Simulation summary

Q: What does HSE06 ΔSCF on r2SCAN+rVV10 geometries give for a surface Mg atom (bonded to 5 O, and to Cl of the adsorbate; 0.1 Å above the adsorbate-free surface's top heavy atom) beside intact adsorbed AlMe2Cl on pristine MgO(100) (surface coverage 0.71 nm⁻²) (remark: its lab check passed, but had no case like this)?
A: The core-level Mg 2p3/2 binding-energy shift (relative to the substrate's own line) is 0.67 eV.